Calculations on thermal ALD of Ru on the Ru(0001) surface from alternating pulses of [RuCl2(CO)3]2 and N2H4 (doses: 10 Pa for 2 s then 100 Pa for 10 s, with 5 s purges) with a mean-field microkinetic model on r2SCAN+rVV10//rev-vdW-DF2 (worse than guessing on published processes) (remark: this model missed its lab check; depends on steps whose barriers are unknown; the model has no sink for the precursor's carbon, so any that stays limits growth; no sign that the precursor is stable) yield an upper temperature limit of the ALD window (scanned from 50 to 400 °C) of 325 °C. Calculations on the thermal ALD cycle MoF5 / purge / B2H6 / purge for Mo on Mo(110) (doses: 10 Pa for 2 s then 100 Pa for 10 s, with 5 s purges) with a mean-field microkinetic model on rev-vdW-DF2 (worse than guessing on published processes) (remark: this model missed its lab check; the film may be impure; by-products leave only because the model's crowding weakens their binding) yield an upper temperature limit of the ALD window (scanned from 50 to 400 °C) of 400 °C. With a mean-field microkinetic model on rev-vdW-DF2 (worse than guessing on published processes), we obtain for thermal ALD of rhodium on Rh(111) from (1,5-cyclooctadiene)(cyclopentadienyl)rhodium and H2O (doses: 10 Pa for 2 s then 100 Pa for 10 s, with 5 s purges, cod: 1,5-cyclooctadiene) (remark: this model missed its lab check; the model has no sink for the precursor's carbon, so any that stays limits growth; no sign that the precursor is stable; rests on which adsorbates are assumed to crowd each other; the precursor may go on decomposing, so the real window may end far lower; the film may be impure) an upper temperature limit of the ALD window (scanned from 50 to 400 °C) of 400 °C. With a mean-field microkinetic model on rev-vdW-DF2 (worse than guessing on published processes), we obtain for the thermal ALD cycle Ir(CH2CHCH2)3 / purge / H2O / purge for Ir on Ir(111) (doses: 10 Pa for 2 s then 100 Pa for 10 s, with 5 s purges) (remark: this model missed its lab check; the precursor already loosens a ligand as it lands; the model has no sink for the precursor's carbon, so any that stays limits growth; no sign that the precursor is stable; rests on which adsorbates are assumed to crowd each other; the precursor may go on decomposing, so the real window may end far lower; the film may be impure) an upper temperature limit of the ALD window (scanned from 50 to 400 °C) of 375 °C.